We ran PBEsol ΔSCF on r2SCAN+rVV10 geometries on an O atom (in CHO2Ru; bonded to C and Ru; accepting an H bond from O; one of 2 alike) of the adsorbed product of the step O-Ru(C5H5)* + HCOOH → O-Ru(O2CH)* + CpH (earlier: RuCp2 binds at O-H and loses Cp as CpH) on OH-terminated α-cristobalite SiO2(101) bearing 4.9 single Si–OH groups per square nanometer (adsorbate coverage of 0.61 per nm²) (remark: not checked against measurements; the product may have lower forms) and found that its O 1s BE shift (reference: O attached to C in HCOOH vapor) is -0.57 eV. When an O atom (neighbours Zn at 1.95 Å (which has 4 O), Zn at 1.97 Å (4 O), In at 2.14 Å (5 O), In at 2.28 Å (4 O); 3.15 Å from the defect) at an O vacancy (charge 0; the missing O was bonded to 3 In and 1 Zn; nearest metals In at 2.0 Å, Zn at 2.4 Å, In at 2.5 Å, In at 2.5 Å and In at 3.0 Å) in amorphous InGaZnO_x (In/Ga/Zn molar ratio 1/3/6) is calculated with LAK ΔSCF on r2SCAN geometries (remark: not checked against measurements; a learned potential made the glass; it may ionize in a larger cell), the O 1s chemical shift in binding energy, referenced to the average of all O sites in the defect-free film is -0.60 eV. We ran HSE06 ΔSCF on an O atom (bonded to 1 H at 0.96 Å, 1 Ga at 1.86 Å and 1 Zn at 2.02 Å; bonded to the added H; 0.4 Å into the amorphous InGa3Zn2O8 from the interface) at Si on Ga's site with added H (charge +2; 1.8 Å into the amorphous InGa3Zn2O8 from the interface) in a stack of non-crystalline HfO2 layer over a non-crystalline InGa3Zn2O8 underlayer (remark: atoms' shifts narrowly missed their lab check; one small model of the interface; includes a wider rearrangement of the stack) and found that its XPS binding-energy shift of O 1s from the same atom's defect-free value is 2.88 eV. When an O vacancy paired with Ga-site Zn in β-gallium oxide (charge +1, on the O site with 3 Ga at 1.84 to 1.94 Å and the Ga site with 4 O at 1.84 to 1.87 Å, atom: O with 2 Ga at 1.82 to 1.90 Å and 1 Zn at 1.84 Å, 1.8 Å from the defect) is calculated with HSE06 ΔSCF on r2SCAN geometries (remark: such values missed their lab check), the O 1s core-level shift relative to the same site in the perfect crystal is -0.12 eV and the O 1s core-level binding energy shift relative to the average over O sites in the perfect crystal is 0.01 eV.